Calculated properties

Q: What does ωB97M-V/SMD//B3LYP-D4 with no outer waters give for the reaction [Hf(OH)2(H2O)6]²⁺ + C6H8O7 ⇌ [Hf(C6H6O7)(H2O)5]²⁺ + 3 H2O in aqueous solution (ligand, in any protonation state: citrate) (remark: not checked against measurements, and ωB97M-V/SMD's mean absolute error on binding constants is 8.1 log units)?
A: The logarithm of the equilibrium constant (log_10 K) at 25 °C is 11.1 and the standard reaction free energy ΔG° at 25 °C is -63.6 kJ mol⁻¹.

Task: estimate the r2SCAN result for a Zn atom (bonded to 4 O; 3.59 Å from the defect) at an O vacancy (charge 0; the missing O was bonded to 3 Ga; nearest metals Ga at 1.6 Å, Ga at 1.6 Å, Ga at 2.4 Å, Ga at 3.2 Å and Zn at 3.4 Å) in amorphous indium gallium zinc oxide with an atomic ratio of In:Ga:Zn = 1:2:1 (remark: not checked against measurements; a learned potential made the glass; with the core hole its sign may differ).
Answer: initial-state Zn 1s binding energy relative to the average for zinc in the defect-free film -0.24 eV and initial-state Zn 1s core-level binding energy shift relative to the same atom in the defect-free structure 0.07 eV

Task: estimate the detailed balance with unit sticking on r2SCAN+rVV10//rev-vdW-DF2 result for SiI2/t-MoSi2(112) (Si-terminated) (remark: the same calculation in rev-vdW-DF2 missed its lab check on binding energies; a pose with a barely broken bond is lower; some starts fell apart, so it may be short-lived).
Answer: log10 of the thermal desorption rate constant k_des in s⁻¹ at 200 °C -10.5, log10 of the thermal desorption rate constant k_des in s⁻¹ at 300 °C -5.7 and log10 of the thermal desorption rate constant k_des in s⁻¹ at 400 °C -2.3

Q: What does LAK + Boltzmann transport with a constant mean free path give for fluorite-type LuH2 (Fm-3m) (r²SCAN geometry) (remark: the same calculation in r2SCAN missed its lab check)?
A: The apparent carrier concentration from the magnitude of the mean Hall coefficient at 295 K is 45.1 ×10²² cm⁻³ and the Hall-effect mobility at 295 K per nm of carrier mean free path is 0.0995 cm2/V·s.